crystal & symmetry & system & functional & remark & result \\
\hline
rutile germanium dioxide & P4$_2$/mnm, #136 & Ru substitutional on Ge, substituted fraction x = 1/8 & mBEEF & - & net spin moment of the cell 2 μB; largest spin moment on one atom 1.472 μB \\
Ba$_2$LaTaO$_6$ & C2/m, #12 & Pb substitutional on Ta, substituted fraction x = 1/4 & r²SCAN+rVV10 & - & net spin moment of the cell 1 μB; largest spin moment on one atom 0.158 μB \\
wurtzite beryllium oxide & - & Ni substitutional on Be, substituted fraction x = 1/36 & mBEEF & - & net spin moment of the cell 2 μB; largest spin moment on one atom 1.608 μB \\
triclinic Ba2LaO6Ru & P-1 & point defect Hf_{La}, 1 of 4 replaced & DFT (PBEsol) & not the ground state & net spin moment of the cell 11 μB; largest spin moment on one atom 1.576 μB \\
GaB$_2$P$_2$Sb & P3m1, #156 & neutral B interstitial, periodic cell with 24 atoms & mBEEF & doubtful: the moment doesn't fit the electron count, so bands are partly filled on this k-mesh & net spin moment of the cell 0.660 μB; largest spin moment on one atom 0.067 μB \\
gallium(III) selenide & I4$_1$md, #109 & neutral Se antisite on the Ga site, periodic cell with 40 atoms & SOGGA & - & net spin moment of the cell 0.999 μB; largest spin moment on one atom 0.282 μB \\
JBW zeolite silica & - & F substitutional on O (site 2 of 4), substituted fraction x = 1/24 & BLYP & - & net spin moment of the cell 1 μB \\
wurtzite magnesium selenide & - & C substitutional on Se, substituted fraction x = 1/24 & PBEsol+D3 & - & net spin moment of the cell 2 μB \\
Sr$_2$Fe$_2$OS$_2$F$_2$ & I4/mmm, #139 & neutral O interstitial, periodic cell with 36 atoms & DFT (PBEsol) & doubtful & net spin moment of the cell 26.88 μB \\
HPbSeBr & C2/m, #12 & Te substitutional on Br, substituted fraction x = 1/6 & optB88-vdW & - & net spin moment of the cell 0.910 μB; largest spin moment on one atom 0.223 μB \\
TaFe2Al & P4/mmm & neutral Ta-on-Al antisite, 32-atom cell & OFR2 & doubtful: the moment doesn't fit the electron count, so bands are partly filled on this k-mesh & net spin moment of the cell 1.545 μB; largest spin moment on one atom 0.170 μB \\
zircon (ZrSiO$_4$) & - & Li substitutional on Zr, substituted fraction x = 1/6 & DFT (PBEsol) & - & net spin moment of the cell 2.999 μB; largest spin moment on one atom 0.268 μB \\
manganese hexafluorotitanate & R$\bar{3}$, #148 & neutral F vacancy, periodic cell with 32 atoms & GAM & - & net spin moment of the cell 21 μB; largest spin moment on one atom 4.610 μB \\
Mg$_5$ZnO$_6$ & P$\bar{4}$m2, #115 & N substitutional on O (site 1 of 3), substituted fraction x = 1/12 & DFT (PBEsol) & - & net spin moment of the cell 0.999 μB; largest spin moment on one atom 0.448 μB \\
In$_2$Ga$_4$P$_5$As & P3m1, #156 & Pb substitutional on Ga (site 2 of 4), Pb doping level: 6.25% & PBEsol+D3(BJ) & doubtful: the moment doesn't fit the electron count, so bands are partly filled on this k-mesh & net spin moment of the cell 0.538 μB; largest spin moment on one atom 0.063 μB \\
KVS$_2$O$_8$ & R$\bar{3}$, #148 & neutral S interstitial, periodic cell with 36 atoms & DFT (PBEsol) & - & net spin moment of the cell 6 μB; largest spin moment on one atom 1.622 μB \\